Calculated properties

| crystal | system | functional | remark | IR band strength lost per cell, taken as that of one line with the same peak amplitude [km/mol] |
|---|---|---|---|---|
| Si(100)-(2×1) with coadsorbed OH and H (one pair per dimer, all OH along one edge of the dimer row) | loss peak (mostly the O-H stretch of OH bonded to Si) in the infrared difference spectrum (after less before, reacting groups only, field normal to the surface, 20 cm-1 line width) of the step O-H* + SiMe3(NMe2) → O-SiMe3* + HNMe2, 1.2 nm² cell | r2SCAN+rVV10 | not checked against measurements; this method's intensities are noisy on Si and Ge, and weak ones by twofold or more; the product may have lower forms | 17 |